DFT results

Task: estimate the DFT-r2SCAN result for the bound H–vacancy pair, with the vacancy on the C site, in MoC (space group P-6m2, no. 187) (H coordinated by 6 Mo and 8 C) (remark: rough, from a coarse k-mesh).
Answer: trace of the relaxation volume tensor -0.1 Å³

Q: What does RPBE//rev-vdW-DF2 give for Sc(C2H5)I2* + H* → ScI2* + C2H6* on Al3Sc(111) (Al/Sc termination) (remark: the saddle is only one stage's, and another may be higher; DFT didn't follow the whole path)?
A: The activation energy Ea (reference: reactants adsorbed separately) is 0.71 eV.